Relaxed structures from a DFT study of an adlayer of C2H5 on Al/Ru-terminated RuAl(110)

They can include metastable forms and reference structures, such as a clean host or a free molecule. Learned potentials proposed many of the starting structures, and made any amorphous part.

A slab (Al32C2H5Ru32), relaxed in rev-vdW-DF2 with the first 32 atoms held:
71
Lattice="10.3674 0 0 -3.4558 9.7744 0 0 0 25" pbc="T T F"
Ru 0.864 1.222 6
Al 3.456 1.222 6
Ru 6.048 1.222 6
Al 8.639 1.222 6
Al 0 3.665 6
Ru 2.592 3.665 6
Al 5.184 3.665 6
Ru 7.776 3.665 6
Ru -0.864 6.109 6
Al 1.728 6.109 6
Ru 4.32 6.109 6
Al 6.912 6.109 6
Al -1.728 8.553 6
Ru 0.864 8.553 6
Al 3.456 8.553 6
Ru 6.048 8.553 6
Al 0 0 8.116
Ru 2.592 0 8.116
Al 5.184 0 8.116
Ru 7.776 0 8.116
Ru -0.864 2.444 8.116
Al 1.728 2.444 8.116
Ru 4.32 2.444 8.116
Al 6.912 2.444 8.116
Al -1.728 4.887 8.116
Ru 0.864 4.887 8.116
Al 3.456 4.887 8.116
Ru 6.048 4.887 8.116
Ru -2.592 7.331 8.116
Al 0 7.331 8.116
Ru 2.592 7.331 8.116
Al 5.184 7.331 8.116
Ru 0.867 1.224 10.211
Al 3.462 1.231 10.207
Ru 6.062 1.216 10.197
Al 8.645 1.226 10.223
Al -0.001 3.669 10.226
Ru 2.582 3.669 10.202
Al 5.183 3.654 10.209
Ru 7.772 3.667 10.21
Ru -0.855 6.1 10.204
Ru 4.319 6.11 10.216
Al 6.918 6.117 10.21
Al -1.738 8.548 10.209
Al 3.445 8.525 10.241
Ru 0.864 8.557 10.206
Ru 6.036 8.555 10.21
Al 1.733 6.123 10.25
Ru 2.567 0.036 12.285
Al 10.346 0.011 12.345
Ru 4.329 2.422 12.303
Al 6.914 2.429 12.34
Al 1.721 2.486 12.336
Ru 9.498 2.455 12.305
Al 3.514 4.844 12.265
Al -1.705 4.903 12.349
Ru 6.08 4.876 12.29
Al 5.182 7.322 12.338
Ru 7.76 7.338 12.306
Al -0.044 7.379 12.279
Al 1.712 9.762 12.299
Ru 4.304 9.769 12.295
Ru 0.854 4.941 12.377
Ru 2.6 7.278 12.527
C 2.225 5.742 14.089
H 2.441 8.028 14.205
H 1.245 5.135 14.255
H 3.03 5.101 14.491
C 2.17 7.046 14.84
H 1.174 7.288 15.231
H 2.932 7.114 15.63

A slab (Al32C2H5Ru32), relaxed in rev-vdW-DF2 with the first 32 atoms held:
71
Lattice="10.3674 0 0 -3.4558 9.7744 0 0 0 25" pbc="T T F"
Ru 0.864 1.222 6
Al 3.456 1.222 6
Ru 6.048 1.222 6
Al 8.639 1.222 6
Al 0 3.665 6
Ru 2.592 3.665 6
Al 5.184 3.665 6
Ru 7.776 3.665 6
Ru -0.864 6.109 6
Al 1.728 6.109 6
Ru 4.32 6.109 6
Al 6.912 6.109 6
Al -1.728 8.553 6
Ru 0.864 8.553 6
Al 3.456 8.553 6
Ru 6.048 8.553 6
Al 0 0 8.116
Ru 2.592 0 8.116
Al 5.184 0 8.116
Ru 7.776 0 8.116
Ru -0.864 2.444 8.116
Al 1.728 2.444 8.116
Ru 4.32 2.444 8.116
Al 6.912 2.444 8.116
Al -1.728 4.887 8.116
Ru 0.864 4.887 8.116
Al 3.456 4.887 8.116
Ru 6.048 4.887 8.116
Ru -2.592 7.331 8.116
Al 0 7.331 8.116
Ru 2.592 7.331 8.116
Al 5.184 7.331 8.116
Ru 0.858 1.221 10.208
Al 3.449 1.215 10.222
Ru 6.041 1.225 10.214
Al 8.633 1.224 10.209
Al 0.003 3.664 10.209
Ru 2.597 3.661 10.214
Al 5.188 3.671 10.23
Ru 7.766 3.668 10.203
Ru -0.865 6.118 10.208
Al 1.731 6.106 10.208
Ru 4.324 6.102 10.198
Ru 0.865 8.55 10.206
Al -1.725 8.557 10.204
Al 3.453 8.556 10.209
Ru 6.057 8.556 10.207
Al 6.917 6.116 10.265
Al 5.158 0.002 12.343
Ru 7.762 0.018 12.299
Al 1.735 2.421 12.343
Ru 4.315 2.44 12.304
Ru 9.507 2.426 12.297
Al 6.902 2.473 12.346
Al -1.672 4.849 12.263
Ru 0.892 4.88 12.296
Al 3.493 4.893 12.343
Al -0.008 7.317 12.325
Ru 2.575 7.33 12.296
Al 5.127 7.366 12.256
Ru -0.9 9.726 12.309
Al 6.898 9.759 12.335
Ru 6.086 4.927 12.405
Ru 7.746 7.28 12.473
H 6.24 5.285 14.24
C 6.975 6.205 14.202
H 6.341 6.989 14.652
H -1.685 4.989 14.898
C 8.082 5.861 15.207
H -1.597 6.71 15.337
H 7.644 5.631 16.195

A slab (Al32C2H5Ru32), relaxed in rev-vdW-DF2 with the first 32 atoms held:
71
Lattice="10.3674 0 0 -3.4558 9.7744 0 0 0 25" pbc="T T F"
Ru 0.864 1.222 6
Al 3.456 1.222 6
Ru 6.048 1.222 6
Al 8.639 1.222 6
Al 0 3.665 6
Ru 2.592 3.665 6
Al 5.184 3.665 6
Ru 7.776 3.665 6
Ru -0.864 6.109 6
Al 1.728 6.109 6
Ru 4.32 6.109 6
Al 6.912 6.109 6
Al -1.728 8.553 6
Ru 0.864 8.553 6
Al 3.456 8.553 6
Ru 6.048 8.553 6
Al 0 0 8.116
Ru 2.592 0 8.116
Al 5.184 0 8.116
Ru 7.776 0 8.116
Ru -0.864 2.444 8.116
Al 1.728 2.444 8.116
Ru 4.32 2.444 8.116
Al 6.912 2.444 8.116
Al -1.728 4.887 8.116
Ru 0.864 4.887 8.116
Al 3.456 4.887 8.116
Ru 6.048 4.887 8.116
Ru -2.592 7.331 8.116
Al 0 7.331 8.116
Ru 2.592 7.331 8.116
Al 5.184 7.331 8.116
Ru 0.861 1.222 10.207
Al 3.451 1.214 10.222
Ru 6.042 1.225 10.214
Al 8.635 1.224 10.208
Al 0.004 3.663 10.209
Ru 2.597 3.66 10.214
Al 5.187 3.671 10.23
Ru 7.767 3.667 10.198
Ru -0.865 6.119 10.206
Al 1.732 6.104 10.21
Ru 4.325 6.101 10.203
Ru 0.865 8.548 10.208
Al -1.726 8.557 10.204
Al 3.453 8.554 10.209
Ru 6.056 8.555 10.208
Al 6.916 6.116 10.265
Al 5.158 0 12.343
Ru 7.758 0.025 12.295
Al 1.738 2.42 12.343
Ru 4.318 2.439 12.305
Ru 9.508 2.429 12.296
Al 6.904 2.481 12.342
Al -1.677 4.847 12.257
Ru 0.885 4.88 12.298
Al 3.486 4.889 12.346
Al -0.011 7.313 12.334
Ru 2.573 7.328 12.298
Al 5.129 7.371 12.263
Ru -0.898 9.723 12.309
Al 6.899 9.765 12.326
Ru 6.072 4.937 12.406
Ru 7.735 7.289 12.474
H 6.363 5.202 14.242
C 6.963 6.214 14.203
H 7.92 5.899 14.657
H 5.229 7.402 14.881
C 6.249 7.134 15.203
H 6.811 8.069 15.345
H 6.168 6.64 16.188

A slab (Al32C2H5Ru32), relaxed in rev-vdW-DF2 with the first 32 atoms held:
71
Lattice="10.3674 0 0 -3.4558 9.7744 0 0 0 25" pbc="T T F"
Ru 0.864 1.222 6
Al 3.456 1.222 6
Ru 6.048 1.222 6
Al 8.639 1.222 6
Al 0 3.665 6
Ru 2.592 3.665 6
Al 5.184 3.665 6
Ru 7.776 3.665 6
Ru -0.864 6.109 6
Al 1.728 6.109 6
Ru 4.32 6.109 6
Al 6.912 6.109 6
Al -1.728 8.553 6
Ru 0.864 8.553 6
Al 3.456 8.553 6
Ru 6.048 8.553 6
Al 0 0 8.116
Ru 2.592 0 8.116
Al 5.184 0 8.116
Ru 7.776 0 8.116
Ru -0.864 2.444 8.116
Al 1.728 2.444 8.116
Ru 4.32 2.444 8.116
Al 6.912 2.444 8.116
Al -1.728 4.887 8.116
Ru 0.864 4.887 8.116
Al 3.456 4.887 8.116
Ru 6.048 4.887 8.116
Ru -2.592 7.331 8.116
Al 0 7.331 8.116
Ru 2.592 7.331 8.116
Al 5.184 7.331 8.116
Ru 0.854 1.225 10.202
Al 3.456 1.21 10.209
Ru 6.045 1.223 10.21
Al 8.639 1.225 10.226
Ru 2.592 3.666 10.216
Al 5.191 3.673 10.21
Ru 7.786 3.656 10.205
Ru -0.863 6.113 10.206
Al 1.718 6.081 10.242
Ru 4.309 6.111 10.21
Al 6.902 6.104 10.209
Ru 0.879 8.546 10.197
Al -1.721 8.561 10.207
Al 3.462 8.556 10.223
Ru 6.051 8.554 10.21
Al 0.006 3.679 10.25
Al -0.006 0.041 12.335
Ru 7.771 0.011 12.305
Al 1.788 2.399 12.264
Ru 4.354 2.432 12.29
Al 6.936 2.458 12.35
Al 3.455 4.878 12.337
Ru 6.033 4.894 12.306
Al 8.597 4.934 12.279
Al -0.014 7.317 12.299
Ru 2.577 7.324 12.295
Al 5.163 7.341 12.345
Ru 7.752 7.366 12.285
Ru -0.854 9.752 12.303
Al 1.732 9.76 12.34
Ru -0.873 2.497 12.377
Ru 0.873 4.834 12.526
C 0.503 3.294 14.086
H 0.713 5.581 14.205
H -0.477 2.687 14.254
H 1.308 2.651 14.486
C 0.453 4.596 14.84
H -0.54 4.836 15.241
H 1.222 4.661 15.622

A slab (Al32C4H10Ru32), relaxed in rev-vdW-DF2 with the first 32 atoms held:
78
Lattice="10.3674 0 0 -3.4558 9.7744 0 0 0 25" pbc="T T F"
Ru 0.864 1.222 6
Al 3.456 1.222 6
Ru 6.048 1.222 6
Al 8.639 1.222 6
Al 0 3.665 6
Ru 2.592 3.665 6
Al 5.184 3.665 6
Ru 7.776 3.665 6
Ru -0.864 6.109 6
Al 1.728 6.109 6
Ru 4.32 6.109 6
Al 6.912 6.109 6
Al -1.728 8.553 6
Ru 0.864 8.553 6
Al 3.456 8.553 6
Ru 6.048 8.553 6
Al 0 0 8.116
Ru 2.592 0 8.116
Al 5.184 0 8.116
Ru 7.776 0 8.116
Ru -0.864 2.444 8.116
Al 1.728 2.444 8.116
Ru 4.32 2.444 8.116
Al 6.912 2.444 8.116
Al -1.728 4.887 8.116
Ru 0.864 4.887 8.116
Al 3.456 4.887 8.116
Ru 6.048 4.887 8.116
Ru -2.592 7.331 8.116
Al 0 7.331 8.116
Ru 2.592 7.331 8.116
Al 5.184 7.331 8.116
Ru 0.866 1.222 10.214
Al 3.453 1.216 10.25
Ru 6.048 1.227 10.192
Al 8.635 1.217 10.22
Al -0.003 3.678 10.219
Ru 2.592 3.665 10.192
Al 5.187 3.652 10.219
Ru 7.776 3.665 10.207
Ru -0.865 6.104 10.192
Al 1.731 6.115 10.25
Ru 4.318 6.109 10.214
Al 6.916 6.114 10.22
Al 3.455 8.529 10.238
Al -1.728 8.576 10.238
Ru 0.864 8.553 10.206
Ru 6.048 8.553 10.209
Al 1.655 2.513 12.245
Al 3.529 4.817 12.245
Al -0.03 7.372 12.242
Al 1.758 9.733 12.242
Al 10.354 0.018 12.334
Al 6.887 2.413 12.344
Ru 9.457 2.465 12.291
Al -1.703 4.918 12.344
Ru 6.095 4.866 12.291
Ru -2.594 7.341 12.299
Al 5.197 7.313 12.334
Ru 4.322 9.764 12.299
Ru 4.333 2.39 12.387
Ru 0.851 4.94 12.387
Ru 2.574 0.073 12.513
Ru 2.609 7.258 12.512
C 2.928 1.635 14.058
C 2.257 5.694 14.057
H 3.905 2.264 14.231
H 1.28 5.065 14.23
H 2.389 7.997 14.173
H -0.661 9.107 14.172
H 2.113 2.263 14.468
H 3.072 5.067 14.467
C 3.006 0.334 14.812
C 2.179 6.995 14.813
H 4.004 0.137 15.227
H 1.181 7.192 15.228
H 2.233 0.238 15.588
H 2.952 7.09 15.588

A slab (Al32C4H10Ru32), relaxed in rev-vdW-DF2 with the first 32 atoms held:
78
Lattice="10.3674 0 0 -3.4558 9.7744 0 0 0 25" pbc="T T F"
Ru 0.864 1.222 6
Al 3.456 1.222 6
Ru 6.048 1.222 6
Al 8.639 1.222 6
Al 0 3.665 6
Ru 2.592 3.665 6
Al 5.184 3.665 6
Ru 7.776 3.665 6
Ru -0.864 6.109 6
Al 1.728 6.109 6
Ru 4.32 6.109 6
Al 6.912 6.109 6
Al -1.728 8.553 6
Ru 0.864 8.553 6
Al 3.456 8.553 6
Ru 6.048 8.553 6
Al 0 0 8.116
Ru 2.592 0 8.116
Al 5.184 0 8.116
Ru 7.776 0 8.116
Ru -0.864 2.444 8.116
Al 1.728 2.444 8.116
Ru 4.32 2.444 8.116
Al 6.912 2.444 8.116
Al -1.728 4.887 8.116
Ru 0.864 4.887 8.116
Al 3.456 4.887 8.116
Ru 6.048 4.887 8.116
Ru -2.592 7.331 8.116
Al 0 7.331 8.116
Ru 2.592 7.331 8.116
Al 5.184 7.331 8.116
Ru 0.872 1.211 10.206
Al 3.463 1.234 10.222
Ru 6.055 1.211 10.206
Al 8.647 1.234 10.222
Al 0.004 3.657 10.225
Ru 2.582 3.673 10.201
Al 5.187 3.657 10.225
Ru 7.766 3.673 10.201
Ru -0.86 6.105 10.199
Al 1.74 6.119 10.248
Ru 4.324 6.105 10.199
Al 6.924 6.119 10.248
Al -1.753 8.537 10.232
Al 3.431 8.537 10.232
Ru 0.864 8.559 10.207
Ru 6.048 8.559 10.207
Al -0.059 7.362 12.218
Al 5.124 7.362 12.218
Ru 2.567 0.017 12.287
Al 5.161 0.001 12.333
Ru 7.75 0.017 12.287
Al 10.345 0.001 12.333
Ru -0.846 2.432 12.308
Ru 4.338 2.432 12.308
Al 1.746 2.464 12.341
Al 6.929 2.464 12.341
Al -1.657 4.863 12.269
Al 3.527 4.863 12.269
Ru 0.926 4.895 12.379
Ru 6.11 4.895 12.379
Ru 2.535 7.326 12.527
Ru 7.719 7.326 12.526
C 1.192 6.438 14.068
C 6.375 6.439 14.067
H 0.933 5.308 14.237
H 6.115 5.309 14.237
H -1.889 7.392 14.178
H 3.295 7.393 14.178
H 0.335 6.998 14.483
H 5.518 7 14.482
C 2.448 6.802 14.813
C 7.63 6.804 14.813
H 2.998 5.929 15.19
H 8.179 5.931 15.192
H 2.275 7.536 15.613
H 7.458 7.539 15.612

A slab (Al32C4H10Ru32), relaxed in rev-vdW-DF2 with the first 32 atoms held:
78
Lattice="10.3674 0 0 -3.4558 9.7744 0 0 0 25" pbc="T T F"
Ru 0.864 1.222 6
Al 3.456 1.222 6
Ru 6.048 1.222 6
Al 8.639 1.222 6
Al 0 3.665 6
Ru 2.592 3.665 6
Al 5.184 3.665 6
Ru 7.776 3.665 6
Ru -0.864 6.109 6
Al 1.728 6.109 6
Ru 4.32 6.109 6
Al 6.912 6.109 6
Al -1.728 8.553 6
Ru 0.864 8.553 6
Al 3.456 8.553 6
Ru 6.048 8.553 6
Al 0 0 8.116
Ru 2.592 0 8.116
Al 5.184 0 8.116
Ru 7.776 0 8.116
Ru -0.864 2.444 8.116
Al 1.728 2.444 8.116
Ru 4.32 2.444 8.116
Al 6.912 2.444 8.116
Al -1.728 4.887 8.116
Ru 0.864 4.887 8.116
Al 3.456 4.887 8.116
Ru 6.048 4.887 8.116
Ru -2.592 7.331 8.116
Al 0 7.331 8.116
Ru 2.592 7.331 8.116
Al 5.184 7.331 8.116
Ru 0.856 1.232 10.195
Al 3.448 1.228 10.22
Ru 6.048 1.22 10.207
Al 8.627 1.197 10.233
Al 0.007 3.677 10.221
Ru 2.601 3.659 10.204
Al 5.189 3.681 10.25
Ru 7.777 3.66 10.214
Ru -0.873 6.112 10.207
Al 1.722 6.112 10.225
Ru 4.311 6.116 10.204
Al 6.902 6.076 10.237
Al -1.722 8.56 10.22
Ru 0.866 8.551 10.198
Al 3.465 8.562 10.246
Ru 6.056 8.55 10.197
Al 5.218 7.294 12.245
Ru 2.56 0.017 12.301
Al 5.116 0.072 12.251
Ru -0.824 2.416 12.284
Al 6.974 2.394 12.254
Al 1.741 2.466 12.345
Al -1.713 4.86 12.34
Ru 0.857 4.898 12.305
Al 3.419 4.949 12.287
Ru -2.571 7.31 12.285
Al 0.016 7.354 12.332
Al 6.912 9.741 12.293
Ru 4.296 2.507 12.381
Ru 2.62 7.367 12.374
Ru 6.067 4.826 12.523
Ru 4.286 9.749 12.518
C 5.693 3.267 14.062
C 2.919 8.947 14.073
H 8.485 0.098 14.19
H 4.716 2.645 14.236
H 5.906 5.55 14.215
H 2.662 7.825 14.249
H 6.51 2.63 14.455
H 2.049 9.505 14.469
C 5.635 4.559 14.835
C 4.166 9.328 14.829
H 4.635 4.786 15.229
H 4.701 8.472 15.258
H 7.438 0.317 15.599
H 6.393 4.614 15.629

A slab (Al32C4H10Ru32), relaxed in rev-vdW-DF2 with the first 32 atoms held:
78
Lattice="10.3674 0 0 -3.4558 9.7744 0 0 0 25" pbc="T T F"
Ru 0.864 1.222 6
Al 3.456 1.222 6
Ru 6.048 1.222 6
Al 8.639 1.222 6
Al 0 3.665 6
Ru 2.592 3.665 6
Al 5.184 3.665 6
Ru 7.776 3.665 6
Ru -0.864 6.109 6
Al 1.728 6.109 6
Ru 4.32 6.109 6
Al 6.912 6.109 6
Al -1.728 8.553 6
Ru 0.864 8.553 6
Al 3.456 8.553 6
Ru 6.048 8.553 6
Al 0 0 8.116
Ru 2.592 0 8.116
Al 5.184 0 8.116
Ru 7.776 0 8.116
Ru -0.864 2.444 8.116
Al 1.728 2.444 8.116
Ru 4.32 2.444 8.116
Al 6.912 2.444 8.116
Al -1.728 4.887 8.116
Ru 0.864 4.887 8.116
Al 3.456 4.887 8.116
Ru 6.048 4.887 8.116
Ru -2.592 7.331 8.116
Al 0 7.331 8.116
Ru 2.592 7.331 8.116
Al 5.184 7.331 8.116
Ru 0.857 1.216 10.195
Al 3.453 1.219 10.219
Ru 6.047 1.219 10.207
Al 8.638 1.225 10.221
Al 0.01 3.68 10.236
Ru 2.592 3.666 10.204
Al 5.194 3.671 10.22
Ru 7.774 3.671 10.201
Ru -0.86 6.108 10.216
Al 1.729 6.1 10.248
Ru 4.314 6.11 10.195
Al -1.75 8.546 10.233
Al 3.448 8.549 10.221
Ru 0.865 8.56 10.189
Ru 6.055 8.551 10.215
Al 6.915 6.115 10.255
Al -0.056 7.365 12.225
Ru 2.575 0.01 12.296
Ru 7.753 0.021 12.296
Al 10.352 0.005 12.333
Ru -0.84 2.437 12.294
Al 1.758 2.446 12.286
Ru 4.357 2.418 12.288
Al 6.938 2.466 12.348
Al -1.686 4.862 12.276
Al 3.516 4.857 12.268
Al 5.106 7.363 12.259
Al 1.716 9.742 12.332
Ru 6.091 4.894 12.389
Ru 2.577 7.288 12.38
Ru 0.869 4.937 12.521
Ru 7.707 7.331 12.532
C 1.224 6.443 14.092
C 6.421 6.433 14.099
H 1.035 4.153 14.172
H -1.854 7.399 14.17
H 6.179 5.301 14.259
H 2.207 7.051 14.253
H 5.561 6.98 14.519
H 0.424 7.08 14.511
C 1.295 5.132 14.827
C 7.687 6.8 14.822
H 2.293 4.892 15.216
H 8.253 5.93 15.184
H 0.535 5.039 15.616
H 7.524 7.529 15.628

A slab (Al32C6H15Ru32), relaxed in rev-vdW-DF2 with the first 32 atoms held:
85
Lattice="10.3674 0 0 -3.4558 9.7744 0 0 0 25" pbc="T T F"
Ru 0.864 1.222 6
Al 3.456 1.222 6
Ru 6.048 1.222 6
Al 8.639 1.222 6
Al 0 3.665 6
Ru 2.592 3.665 6
Al 5.184 3.665 6
Ru 7.776 3.665 6
Ru -0.864 6.109 6
Al 1.728 6.109 6
Ru 4.32 6.109 6
Al 6.912 6.109 6
Al -1.728 8.553 6
Ru 0.864 8.553 6
Al 3.456 8.553 6
Ru 6.048 8.553 6
Al 0 0 8.116
Ru 2.592 0 8.116
Al 5.184 0 8.116
Ru 7.776 0 8.116
Ru -0.864 2.444 8.116
Al 1.728 2.444 8.116
Ru 4.32 2.444 8.116
Al 6.912 2.444 8.116
Al -1.728 4.887 8.116
Ru 0.864 4.887 8.116
Al 3.456 4.887 8.116
Ru 6.048 4.887 8.116
Ru -2.592 7.331 8.116
Al 0 7.331 8.116
Ru 2.592 7.331 8.116
Al 5.184 7.331 8.116
Ru 0.872 1.21 10.217
Ru 6.048 1.229 10.19
Al 8.64 1.224 10.215
Al 0 3.667 10.217
Ru 2.6 3.663 10.19
Al 5.197 3.656 10.236
Ru 7.768 3.671 10.202
Ru -0.862 6.108 10.195
Al 1.735 6.114 10.243
Ru 4.319 6.105 10.207
Al 3.448 8.537 10.229
Ru 0.857 8.555 10.198
Ru 6.053 8.55 10.216
Al 3.451 1.211 10.253
Al 6.926 6.122 10.254
Al -1.746 8.558 10.265
Al 1.659 2.505 12.241
Al 3.567 4.818 12.241
Al -0.034 7.351 12.215
Al 1.748 9.731 12.231
Ru 7.756 0.031 12.292
Al 10.345 0.014 12.337
Ru 9.463 2.449 12.296
Al 6.884 2.454 12.342
Al -1.652 4.888 12.281
Al 5.121 7.374 12.251
Ru 4.328 2.373 12.381
Ru 0.886 4.933 12.379
Ru 6.135 4.894 12.374
Ru 2.57 0.056 12.51
Ru 2.585 7.266 12.505
Ru 7.718 7.337 12.524
C 2.948 1.636 14.047
C 2.297 5.69 14.042
C 6.371 6.436 14.054
H 3.911 2.299 14.214
H 1.328 5.046 14.219
H 6.084 5.306 14.217
H -1.907 7.306 14.244
H 2.383 8.002 14.161
H -0.526 9.132 14.189
H 5.502 7.001 14.445
H 2.121 2.249 14.456
H 3.12 5.07 14.452
C 3.064 0.352 14.829
C 2.206 6.99 14.801
C 7.599 6.78 14.861
H 1.214 7.167 15.24
H 4.067 0.206 15.258
H 8.108 5.895 15.268
H 2.289 0.245 15.601
H 2.987 7.098 15.568
H 7.396 7.517 15.652

A slab (Al32C6H15Ru32), relaxed in rev-vdW-DF2 with the first 32 atoms held:
85
Lattice="10.3674 0 0 -3.4558 9.7744 0 0 0 25" pbc="T T F"
Ru 0.864 1.222 6
Al 3.456 1.222 6
Ru 6.048 1.222 6
Al 8.639 1.222 6
Al 0 3.665 6
Ru 2.592 3.665 6
Al 5.184 3.665 6
Ru 7.776 3.665 6
Ru -0.864 6.109 6
Al 1.728 6.109 6
Ru 4.32 6.109 6
Al 6.912 6.109 6
Al -1.728 8.553 6
Ru 0.864 8.553 6
Al 3.456 8.553 6
Ru 6.048 8.553 6
Al 0 0 8.116
Ru 2.592 0 8.116
Al 5.184 0 8.116
Ru 7.776 0 8.116
Ru -0.864 2.444 8.116
Al 1.728 2.444 8.116
Ru 4.32 2.444 8.116
Al 6.912 2.444 8.116
Al -1.728 4.887 8.116
Ru 0.864 4.887 8.116
Al 3.456 4.887 8.116
Ru 6.048 4.887 8.116
Ru -2.592 7.331 8.116
Al 0 7.331 8.116
Ru 2.592 7.331 8.116
Al 5.184 7.331 8.116
Ru 0.864 1.224 10.223
Al 3.458 1.219 10.245
Ru 6.057 1.216 10.193
Al -0.017 3.652 10.249
Ru 2.578 3.666 10.195
Al 5.177 3.65 10.216
Ru 7.775 3.67 10.203
Ru -0.852 6.096 10.182
Ru 4.319 6.113 10.212
Al 6.918 6.122 10.211
Al -1.724 8.562 10.232
Ru 0.863 8.553 10.206
Ru 6.038 8.558 10.203
Al 8.64 1.235 10.253
Al 1.736 6.119 10.253
Al 3.456 8.533 10.255
Al 1.653 2.502 12.25
Al 3.516 4.818 12.244
Al -0.027 7.364 12.236
Al 1.775 9.738 12.246
Al 6.853 2.473 12.277
Al -1.718 4.891 12.293
Ru 6.069 4.912 12.282
Ru 7.781 7.307 12.299
Al 5.185 7.357 12.328
Al -3.4 9.736 12.262
Ru 7.768 0.047 12.37
Ru 4.32 2.394 12.387
Ru 0.838 4.937 12.376
Ru 2.601 0.058 12.506
Ru 9.476 2.394 12.531
Ru 2.606 7.244 12.525
C 9.131 0.88 14.092
C 2.925 1.618 14.052
C 2.233 5.704 14.067
H 3.897 2.257 14.229
H -1.042 3.154 14.213
H 1.251 5.078 14.222
H 2.368 7.99 14.191
H -0.628 9.085 14.158
H 8.153 0.268 14.25
H 9.941 0.238 14.486
H 2.103 2.237 14.465
H 3.043 5.069 14.474
C 3.022 0.315 14.803
C 2.153 6.998 14.833
C 9.072 2.178 14.855
H 4.021 0.132 15.223
H 1.154 7.195 15.246
H 8.078 2.409 15.26
H 2.251 0.204 15.58
H -0.528 2.249 15.641
H 2.924 7.085 15.612

A slab (Al32C6H15Ru32), relaxed in rev-vdW-DF2 with the first 32 atoms held:
85
Lattice="10.3674 0 0 -3.4558 9.7744 0 0 0 25" pbc="T T F"
Ru 0.864 1.222 6
Al 3.456 1.222 6
Ru 6.048 1.222 6
Al 8.639 1.222 6
Al 0 3.665 6
Ru 2.592 3.665 6
Al 5.184 3.665 6
Ru 7.776 3.665 6
Ru -0.864 6.109 6
Al 1.728 6.109 6
Ru 4.32 6.109 6
Al 6.912 6.109 6
Al -1.728 8.553 6
Ru 0.864 8.553 6
Al 3.456 8.553 6
Ru 6.048 8.553 6
Al 0 0 8.116
Ru 2.592 0 8.116
Al 5.184 0 8.116
Ru 7.776 0 8.116
Ru -0.864 2.444 8.116
Al 1.728 2.444 8.116
Ru 4.32 2.444 8.116
Al 6.912 2.444 8.116
Al -1.728 4.887 8.116
Ru 0.864 4.887 8.116
Al 3.456 4.887 8.116
Ru 6.048 4.887 8.116
Ru -2.592 7.331 8.116
Al 0 7.331 8.116
Ru 2.592 7.331 8.116
Al 5.184 7.331 8.116
Ru 0.856 1.22 10.205
Al 3.454 1.217 10.223
Ru 6.058 1.224 10.206
Al -0.001 3.649 10.25
Ru 2.583 3.674 10.2
Al 5.177 3.665 10.212
Ru 7.782 3.655 10.194
Ru -0.86 6.106 10.196
Al 1.737 6.11 10.243
Ru 4.322 6.113 10.197
Al 6.92 6.125 10.224
Al -1.724 8.542 10.243
Ru 0.865 8.549 10.201
Ru 6.041 8.555 10.217
Al 8.632 1.226 10.263
Al 3.453 8.565 10.252
Al 10.313 0.031 12.226
Al 8.593 4.921 12.209
Al 5.127 0.04 12.279
Al 1.769 2.379 12.274
Ru 4.318 2.482 12.298
Al 6.899 2.452 12.289
Al 3.43 4.921 12.329
Ru 6.032 4.872 12.284
Al 0.069 7.269 12.275
Al 5.245 7.3 12.255
Ru 0.87 4.811 12.374
Ru 2.608 7.393 12.375
Ru -0.86 9.71 12.381
Ru -0.879 2.492 12.521
Ru -2.574 7.369 12.515
Ru 4.304 9.744 12.516
C -0.492 4.068 14.061
C 3.97 8.188 14.074
C -2.241 8.931 14.059
H 7.52 0.697 14.202
H -0.617 1.782 14.193
H 0.477 4.709 14.227
H 7.953 6.625 14.162
H 3.004 7.552 14.243
H -1.268 9.561 14.236
H -1.315 4.683 14.469
H 4.791 7.561 14.472
H -3.064 9.546 14.471
C -0.404 2.777 14.83
C -2.16 7.625 14.804
C 3.887 9.482 14.843
H 0.602 2.581 15.228
H -1.158 7.408 15.199
H 2.891 9.672 15.269
H 9.204 2.694 15.621
H 7.449 7.531 15.595
H 4.664 9.571 15.618

A slab (Al32C6H15Ru32), relaxed in rev-vdW-DF2 with the first 32 atoms held:
85
Lattice="10.3674 0 0 -3.4558 9.7744 0 0 0 25" pbc="T T F"
Ru 0.864 1.222 6
Al 3.456 1.222 6
Ru 6.048 1.222 6
Al 8.639 1.222 6
Al 0 3.665 6
Ru 2.592 3.665 6
Al 5.184 3.665 6
Ru 7.776 3.665 6
Ru -0.864 6.109 6
Al 1.728 6.109 6
Ru 4.32 6.109 6
Al 6.912 6.109 6
Al -1.728 8.553 6
Ru 0.864 8.553 6
Al 3.456 8.553 6
Ru 6.048 8.553 6
Al 0 0 8.116
Ru 2.592 0 8.116
Al 5.184 0 8.116
Ru 7.776 0 8.116
Ru -0.864 2.444 8.116
Al 1.728 2.444 8.116
Ru 4.32 2.444 8.116
Al 6.912 2.444 8.116
Al -1.728 4.887 8.116
Ru 0.864 4.887 8.116
Al 3.456 4.887 8.116
Ru 6.048 4.887 8.116
Ru -2.592 7.331 8.116
Al 0 7.331 8.116
Ru 2.592 7.331 8.116
Al 5.184 7.331 8.116
Ru 0.867 1.223 10.2
Ru 6.027 1.23 10.203
Al 8.634 1.214 10.225
Al 0.005 3.679 10.242
Ru 2.597 3.663 10.199
Ru 7.786 3.664 10.205
Ru -0.877 6.115 10.189
Al 1.714 6.087 10.223
Ru 4.313 6.109 10.209
Ru 6.061 8.536 10.202
Ru 0.869 8.556 10.202
Al 3.467 8.569 10.215
Al 3.458 1.198 10.252
Al 5.2 3.679 10.253
Al 6.883 6.096 10.256
Al -1.723 8.568 10.251
Al 1.816 2.399 12.216
Al 3.394 4.921 12.249
Al 8.588 4.931 12.242
Al 0.037 7.285 12.207
Al 5.185 0.011 12.332
Al 10.326 0.051 12.271
Al 6.98 2.429 12.283
Al 5.189 7.337 12.333
Ru 2.594 7.35 12.277
Ru 4.307 9.764 12.312
Ru 4.386 2.444 12.372
Ru -0.845 2.499 12.375
Ru -2.607 7.381 12.373
Ru 0.854 4.842 12.516
Ru 5.971 4.874 12.53
Ru -0.85 9.697 12.53
C 0.542 3.263 14.05
C 4.645 4.014 14.074
C -1.235 8.157 14.075
H 2.43 0.664 14.192
H -0.431 2.63 14.225
H 4.385 2.882 14.229
H 6.718 4.956 14.23
H 0.708 5.575 14.163
H -2.216 7.537 14.232
H 1.364 2.645 14.46
H 3.769 4.566 14.466
H -0.424 7.529 14.485
C 0.465 4.566 14.8
C -1.306 9.457 14.831
C 5.879 4.384 14.856
H -0.532 4.779 15.209
H -2.311 9.688 15.211
H 6.421 3.516 15.255
H 1.232 4.658 15.583
H 5.675 5.122 15.646
H -0.554 9.53 15.63
